First-principles data

crystal  symmetry  system  method  result  measured
vanadium nickel boride VNiB  Cmcm  -  r²SCAN  computed Eg 0.00 eV  -
yttrium fluoride YF₃  Pm-3m  -  r2SCAN+rVV10  density 2.96 g/cm^3; energy of cohesion 6.13 eV atom⁻¹  YF3 (Pnma): density = 5.069 g/cm³, cohesive energy = 6.14 eV per atom (heats of formation)
FeTeI  Pmn21  -  r2SCAN+rVV10  density 5.13 g/cm^3; formation energy with respect to competing phases 129 meV/atom; energy of cohesion 3.06 eV atom⁻¹  -
Co(SO₄)F  C2/c  -  r2SCAN+U  maximum magnetic moment on an individual atom 3.07 μB; μ_0M_s 0.00 T; magnetic energy difference ΔE = E_other − EFM (lowest-energy other order) -60 meV per magnetic atom  -
MgAlCrO₄ spinel  Imma  -  r²SCAN  magnetic moment per atom 0.00 μB/atom  -
LaAuSn  P63mc  -  GGA-PBE  magnetic moment per atom 0.00 μB/atom  -
barium cadmium silicide BaCdSi  P-6m2  -  r²SCAN  density 5.13 g/cm^3; energy of cohesion 3.01 eV atom⁻¹; density of states at the Fermi level 0.269 per eV per atom  -
lithium copper oxide LiCuO₂  Fd-3m  -  r2SCAN+rVV10  atomic volume 8.4 Å³/atom  -
Li2Sn(OH)6  P-3  -  r2SCAN+rVV10  computed Eg 4.69 eV  -
lithium aluminum phosphide Li₃AlP₂  Cmce  -  r2SCANh  computed Eg 2.35 eV  band gap = 2.75 eV (orthorhombic, approximate value)
cesium lithium mercury selenide CsLiHgSe₂  I-4m2  -  HSE  computed Eg 1.77 eV  -
Rh₂TeBr₅  C2/m  -  HSE  computed Eg 1.70 eV  -
Mn-Fe compound Mn₃Fe₅  P4/mmm  -  r²SCAN  maximum magnetic moment on an individual atom 3.50 μB; μ_0M_s 1.92 T; magnitude of the spin polarisation of the Fermi-level density of states 44 %  -
sodium chromium fluoride NaCrF₄  P2₁/c  -  r²SCAN  formation enthalpy -3.10 eV atom⁻¹  -
potassium magnesium antimonide KMgSb  P4/nmm  -  r²SCAN  electronic contribution to the dielectric constant from r2SCAN 6.55  -
calcium platinum germanide CaPt₄Ge₂  I4/mcm  spin-unpolarized  r²SCAN  density 12.83 g/cm^3; energy of cohesion 5.26 eV atom⁻¹; density of states at the Fermi level 0.32 per eV per atom  -
YHBr₂  P6₃/mmc  -  GGA-PBE  formation enthalpy -1.54 eV atom⁻¹  -
LuOCl  R-3m  -  r²SCAN  atomic volume 19.0 Å³/atom  -
barium beryllium hydride BaBeH₄  P4₂/nmc  -  r²SCAN  density 3.24 g/cm^3; energy of cohesion 3.05 eV atom⁻¹  -
PbBrCl  Pnma  -  r2SCAN+rVV10  density 6.58 g/cm^3; formation energy with respect to competing phases -18 meV/atom; energy of cohesion 3.24 eV atom⁻¹  -
cesium lanthanum selenide CsLaSe₂  R-3m  -  r2SCAN+rVV10  formation enthalpy -2.10 eV atom⁻¹  -
LiAl2SbO6  R3  -  r²SCAN  formation enthalpy -2.52 eV atom⁻¹  -
Rh2BeAl  Fm-3m  -  r²SCAN  atomic volume 12.0 Å³/atom  -
dysprosium rhodium telluride DyRhTe  F-43m  -  GGA-PBE  atomic volume 23.1 Å³/atom  -
palladium indium iodide PdIn₂I₈  C2/m  -  HSE  computed Eg 1.80 eV  -
cadmium iron fluoride CdFeF₆  C2  -  r2SCAN+U  density 4.41 g/cm^3; formation energy with respect to competing phases 21 meV/atom  -
Ta-Rh-Sn compound TaRhSn  P6₃/mmc  -  r²SCAN  formation enthalpy -0.29 eV atom⁻¹  -
brannerite-type CuV₂O₆  C2/m  -  r²SCAN  magnetic moment per atom 0.00 μB/atom  -
lithium nickel oxide LiNiO₂  P2/c  -  r²SCAN  atomic volume 8.3 Å³/atom  -
indium niobium oxide InNbO₃  R3m  -  r²SCAN  atomic volume 13.7 Å³/atom  -
Ag17Te2  P-1  -  r2SCAN+rVV10  formation enthalpy 0.00 eV atom⁻¹  -
strontium indium ruthenium oxide Sr₂InRuO₆  P4₂/n  -  r²SCAN  magnetic moment per atom 0.00 μB/atom  -